formula  theory  remark  result
a single Pt adatom on Cu(110) under 3% of biaxial compression  transition-state theory on r2SCAN+rVV10  not checked against measurements; the adatom is metastable, as it's lower once it enters or rearranges the surface  rate constant k_hop(25 °C) per path, easiest direction 15000 s⁻¹; rate constant k_hop(100 °C) per path, easiest direction 650000 s⁻¹; rate constant k_hop(250 °C) per path, easiest direction 4.7e+07 s⁻¹; rate constant k_hop(400 °C) per path, easiest direction 5e+08 s⁻¹
isolated Pb adatom on a 1T-SnS₂ monolayer  transition-state theory on rev-vdW-DF2 with r2SCAN+rVV10's prefactor  the same calculation in r2SCAN+rVV10 missed its lab check on barriers  rate constant k_hop(25 °C) per path, easiest direction 2.6e+07 s⁻¹; rate constant k_hop(100 °C) per path, easiest direction 2.6e+08 s⁻¹; rate constant k_hop(250 °C) per path, easiest direction 3.7e+09 s⁻¹; rate constant k_hop(400 °C) per path, easiest direction 1.6e+10 s⁻¹
isolated Al atom on a WS₂ monolayer under 3% in-plane biaxial tensile strain  transition-state theory on PBEsol with r2SCAN+rVV10's prefactor  the same calculation in r2SCAN+rVV10 missed its lab check on barriers  rate constant k_hop(25 °C) per path, easiest direction 3.7e+07 s⁻¹; rate constant k_hop(100 °C) per path, easiest direction 3.8e+08 s⁻¹; rate constant k_hop(250 °C) per path, easiest direction 5.6e+09 s⁻¹; rate constant k_hop(400 °C) per path, easiest direction 2.5e+10 s⁻¹
a single Ni adatom on Ti(0001) under 3% of biaxial tension  transition-state theory on r2SCAN+rVV10 with PBEsol's prefactor  not checked against measurements; the adatom is metastable, as it's lower once it enters or rearranges the surface  rate constant k_hop(25 °C) per path, easiest direction 2e+10 s⁻¹; rate constant k_hop(100 °C) per path, easiest direction 5.6e+10 s⁻¹
Bi adatom on Mo(100)  transition-state theory on r2SCAN+rVV10 with PBEsol's prefactor  this method missed its lab check on barriers; the slab's magnetism may be an artefact  rate constant k_hop(25 °C) per path, easiest direction 0.00027 s⁻¹; rate constant k_hop(100 °C) per path, easiest direction 0.44 s⁻¹; rate constant k_hop(250 °C) per path, easiest direction 2000 s⁻¹; rate constant k_hop(400 °C) per path, easiest direction 210000 s⁻¹
Ag/W(110) (single adatom, 3% biaxial compression)  transition-state theory on RPBE with r2SCAN+rVV10's prefactor  not checked against measurements; only a scale, as the barrier is under 3 kT  rate constant k_hop(400 °C) per path, easiest direction 4.6e+10 s⁻¹
a single Ir adatom on Ag(111) under 3% of biaxial compression  transition-state theory on RPBE with r2SCAN+rVV10's prefactor  not checked against measurements; functionals disagree on its spin; only a scale, as the barrier is under 3 kT  rate constant k_hop(100 °C) per path, easiest direction 7.7e+10 s⁻¹; rate constant k_hop(250 °C) per path, easiest direction 1.8e+11 s⁻¹; rate constant k_hop(400 °C) per path, easiest direction 2.9e+11 s⁻¹
individual Cl atom on an uncovered RuAl(110) substrate  transition-state theory on RPBE with rev-vdW-DF2's prefactor  the same calculation in r2SCAN+rVV10 missed its lab check on barriers  rate constant k_hop(25 °C) per path, easiest direction 1.2e+09 s⁻¹; rate constant k_hop(100 °C) per path, easiest direction 5.6e+09 s⁻¹; rate constant k_hop(250 °C) per path, easiest direction 3.3e+10 s⁻¹; rate constant k_hop(400 °C) per path, easiest direction 9e+10 s⁻¹
Y adatom on Pd(111)  transition-state theory on PBEsol  the same calculation in r2SCAN+rVV10 missed its lab check on barriers  rate constant k_hop(25 °C) per path, easiest direction 2.1e+10 s⁻¹; rate constant k_hop(100 °C) per path, easiest direction 5.1e+10 s⁻¹
single W atom adsorbed on a two-monolayer pseudomorphic W film on Ta(110)  transition-state theory on RPBE with r2SCAN+rVV10's prefactor  not checked against measurements; the added element's arrangement is assumed  rate constant k_hop(25 °C) per path, easiest direction 4e-05 s⁻¹; rate constant k_hop(100 °C) per path, easiest direction 0.087 s⁻¹; rate constant k_hop(250 °C) per path, easiest direction 540 s⁻¹; rate constant k_hop(400 °C) per path, easiest direction 69000 s⁻¹
a single Na adatom on Ir(100)  transition-state theory on PBEsol with r2SCAN+rVV10's prefactor  the same calculation in r2SCAN+rVV10 missed its lab check on barriers  rate constant k_hop(25 °C) per path, easiest direction 1.1e+10 s⁻¹; rate constant k_hop(100 °C) per path, easiest direction 3.3e+10 s⁻¹; rate constant k_hop(250 °C) per path, easiest direction 1.1e+11 s⁻¹
a single Al adatom on Rh(111)  transition-state theory on PBEsol  the same calculation in r2SCAN+rVV10 missed its lab check on barriers  rate constant k_hop(25 °C) per path, easiest direction 1.4e+09 s⁻¹; rate constant k_hop(100 °C) per path, easiest direction 7e+09 s⁻¹; rate constant k_hop(250 °C) per path, easiest direction 4.4e+10 s⁻¹; rate constant k_hop(400 °C) per path, easiest direction 1.2e+11 s⁻¹
a single Ta adatom on monolayer h-BN under 1.5% of biaxial tension  transition-state theory on rev-vdW-DF2 with r2SCAN+rVV10's prefactor  the same calculation in r2SCAN+rVV10 missed its lab check on barriers; functionals disagree on its spin  rate constant k_hop(25 °C) per path, easiest direction 2.7e+09 s⁻¹; rate constant k_hop(100 °C) per path, easiest direction 7.5e+09 s⁻¹
individual Hf atom on an uncovered TiC(100) substrate  transition-state theory on RPBE with r2SCAN+rVV10's prefactor  the same calculation in r2SCAN+rVV10 missed its lab check on barriers  rate constant k_hop(25 °C) per path, easiest direction 460 s⁻¹; rate constant k_hop(100 °C) per path, easiest direction 53000 s⁻¹; rate constant k_hop(250 °C) per path, easiest direction 1.2e+07 s⁻¹; rate constant k_hop(400 °C) per path, easiest direction 2.4e+08 s⁻¹
B adatom on Al(110)  transition-state theory on RPBE with r2SCAN+rVV10's prefactor  the same calculation in r2SCAN+rVV10 missed its lab check on barriers; the prefactor is assumed, and may be tenfold off  rate constant k_hop(25 °C) per path, easiest direction 1200 s⁻¹; rate constant k_hop(100 °C) per path, easiest direction 120000 s⁻¹; rate constant k_hop(250 °C) per path, easiest direction 2.4e+07 s⁻¹; rate constant k_hop(400 °C) per path, easiest direction 4.4e+08 s⁻¹
single indium adatom on bare TiN(111) ending in Ti  transition-state theory on RPBE with rev-vdW-DF2's prefactor  the same calculation in r2SCAN+rVV10 missed its lab check on barriers; the program warned about an electronic state; the slab's magnetism may be an artefact; only a scale, as the barrier is under 3 kT  rate constant k_hop(25 °C) per path, easiest direction 9.8e+10 s⁻¹; rate constant k_hop(100 °C) per path, easiest direction 1.7e+11 s⁻¹; rate constant k_hop(250 °C) per path, easiest direction 3.3e+11 s⁻¹; rate constant k_hop(400 °C) per path, easiest direction 4.7e+11 s⁻¹
Bi adatom on Zn(0001)  transition-state theory on PBEsol with r2SCAN+rVV10's prefactor  the same calculation in r2SCAN+rVV10 missed its lab check on barriers  rate constant k_hop(25 °C) per path, easiest direction 2.9e+10 s⁻¹; rate constant k_hop(100 °C) per path, easiest direction 6.4e+10 s⁻¹
a single Mg adatom on bare cubic TaN(100), distorted  transition-state theory on r2SCAN+rVV10 with rev-vdW-DF2's prefactor  this method missed its lab check on barriers; the slab's magnetism may be an artefact; a soft, vacancy-free slab, unlike the real crystal  rate constant k_hop(25 °C) per path, easiest direction 1.6e+06 s⁻¹; rate constant k_hop(100 °C) per path, easiest direction 3e+07 s⁻¹; rate constant k_hop(250 °C) per path, easiest direction 8.8e+08 s⁻¹; rate constant k_hop(400 °C) per path, easiest direction 5.7e+09 s⁻¹
Au adatom on Ni(100)  transition-state theory on RPBE  the same calculation in r2SCAN+rVV10 missed its lab check on barriers  rate constant k_hop(25 °C) per path, easiest direction 32000 s⁻¹; rate constant k_hop(100 °C) per path, easiest direction 1.1e+06 s⁻¹; rate constant k_hop(250 °C) per path, easiest direction 6.6e+07 s⁻¹; rate constant k_hop(400 °C) per path, easiest direction 6.3e+08 s⁻¹
a single Ta adatom on bare NiAl(110)  transition-state theory on r2SCAN+rVV10  this method missed its lab check on barriers  rate constant k_hop(25 °C) per path, easiest direction 0.0013 s⁻¹; rate constant k_hop(100 °C) per path, easiest direction 1.9 s⁻¹; rate constant k_hop(250 °C) per path, easiest direction 8000 s⁻¹; rate constant k_hop(400 °C) per path, easiest direction 810000 s⁻¹
single Ge adatom on bare CoSi2(111), ending in a Si-Co-Si trilayer  transition-state theory on RPBE with r2SCAN+rVV10's prefactor  the same calculation in r2SCAN+rVV10 missed its lab check on barriers  rate constant k_hop(25 °C) per path, easiest direction 16 s⁻¹; rate constant k_hop(100 °C) per path, easiest direction 2800 s⁻¹; rate constant k_hop(250 °C) per path, easiest direction 1e+06 s⁻¹; rate constant k_hop(400 °C) per path, easiest direction 2.7e+07 s⁻¹
isolated Sn adatom on a 1T-ZrS₂ monolayer  transition-state theory on HSE06//r2SCAN+rVV10 with r2SCAN+rVV10's prefactor  the same calculation in r2SCAN+rVV10 missed its lab check on barriers; the program warned about an electronic state; may depend on the cell and k-mesh  rate constant k_hop(25 °C) per path, easiest direction 44000 s⁻¹; rate constant k_hop(100 °C) per path, easiest direction 1.6e+06 s⁻¹; rate constant k_hop(250 °C) per path, easiest direction 9.3e+07 s⁻¹; rate constant k_hop(400 °C) per path, easiest direction 8.9e+08 s⁻¹
single W atom adsorbed on a pseudomorphic Mo bilayer on Ru(0001)  transition-state theory on RPBE  not checked against measurements; the adatom is partly embedded, or the surface buckles under it; the added element's arrangement is assumed; the prefactor is assumed, and may be tenfold off  rate constant k_hop(25 °C) per path, easiest direction 1.4e+06 s⁻¹; rate constant k_hop(100 °C) per path, easiest direction 3.7e+07 s⁻¹; rate constant k_hop(250 °C) per path, easiest direction 1.7e+09 s⁻¹; rate constant k_hop(400 °C) per path, easiest direction 1.6e+10 s⁻¹
a single Na adatom on 4H-SiC(0001), with one H on each top Si atom  transition-state theory on PBEsol with r2SCAN+rVV10's prefactor  the same calculation in r2SCAN+rVV10 missed its lab check on barriers; only a scale, as the barrier is under 3 kT  rate constant k_hop(100 °C) per path, easiest direction 1.3e+11 s⁻¹; rate constant k_hop(250 °C) per path, easiest direction 3e+11 s⁻¹; rate constant k_hop(400 °C) per path, easiest direction 4.8e+11 s⁻¹
single aluminum adatom on bare WC(0001) ending in W  transition-state theory on rev-vdW-DF2 with r2SCAN+rVV10's prefactor  the same calculation in r2SCAN+rVV10 missed its lab check on barriers; only a scale, as the barrier is under 3 kT  rate constant k_hop(400 °C) per path, easiest direction 2.6e+11 s⁻¹
Ga adatom on Au(100)  transition-state theory on PBEsol with r2SCAN+rVV10's prefactor  the same calculation in r2SCAN+rVV10 missed its lab check on barriers  rate constant k_hop(25 °C) per path, easiest direction 75 s⁻¹; rate constant k_hop(100 °C) per path, easiest direction 11000 s⁻¹; rate constant k_hop(250 °C) per path, easiest direction 3.2e+06 s⁻¹; rate constant k_hop(400 °C) per path, easiest direction 7.3e+07 s⁻¹
a single Nb adatom on bare Si(100), with buckled dimers (p(2×2))  transition-state theory on rev-vdW-DF2 with r2SCAN+rVV10's prefactor  the same calculation in r2SCAN+rVV10 missed its lab check on barriers; assumes that the spin changes freely along the path  rate constant k_hop(25 °C) per path, easiest direction 5e-20 s⁻¹; rate constant k_hop(100 °C) per path, easiest direction 1.5e-13 s⁻¹; rate constant k_hop(250 °C) per path, easiest direction 3.6e-06 s⁻¹; rate constant k_hop(400 °C) per path, easiest direction 0.044 s⁻¹
Si adatom on Pt(100)  transition-state theory on PBEsol with r2SCAN+rVV10's prefactor  the same calculation in r2SCAN+rVV10 missed its lab check on barriers  rate constant k_hop(25 °C) per path, easiest direction 3e-14 s⁻¹; rate constant k_hop(100 °C) per path, easiest direction 6.2e-09 s⁻¹; rate constant k_hop(250 °C) per path, easiest direction 0.0072 s⁻¹; rate constant k_hop(400 °C) per path, easiest direction 16 s⁻¹
Au adatom on Zr(0001)  transition-state theory on RPBE with PBEsol's prefactor  the same calculation in r2SCAN+rVV10 missed its lab check on barriers; the program warned about an electronic state; the slab's magnetism may be an artefact  rate constant k_hop(25 °C) per path, easiest direction 6.3e+09 s⁻¹; rate constant k_hop(100 °C) per path, easiest direction 1.9e+10 s⁻¹; rate constant k_hop(250 °C) per path, easiest direction 6.4e+10 s⁻¹
isolated Mn atom on a WSe₂ monolayer under 1.5% in-plane biaxial tensile strain  transition-state theory on r2SCAN+rVV10  this method missed its lab check on barriers  rate constant k_hop(25 °C) per path, easiest direction 7.8e+09 s⁻¹; rate constant k_hop(100 °C) per path, easiest direction 3e+10 s⁻¹; rate constant k_hop(250 °C) per path, easiest direction 1.4e+11 s⁻¹
single Fe adatom on bare α-quartz SiO₂(0001), closed by siloxane bridges  transition-state theory on rev-vdW-DF2  the same calculation in r2SCAN+rVV10 missed its lab check on barriers; the prefactor is assumed, and may be tenfold off; only a scale, as the barrier is under 3 kT  rate constant k_hop(25 °C) per path, easiest direction 4.8e+11 s⁻¹; rate constant k_hop(100 °C) per path, easiest direction 1e+12 s⁻¹; rate constant k_hop(250 °C) per path, easiest direction 2.5e+12 s⁻¹; rate constant k_hop(400 °C) per path, easiest direction 4.5e+12 s⁻¹
Bi adatom on Os(0001)  transition-state theory on PBEsol with r2SCAN+rVV10's prefactor  the same calculation in r2SCAN+rVV10 missed its lab check on barriers  rate constant k_hop(25 °C) per path, easiest direction 4.1e+09 s⁻¹; rate constant k_hop(100 °C) per path, easiest direction 1.3e+10 s⁻¹; rate constant k_hop(250 °C) per path, easiest direction 4.7e+10 s⁻¹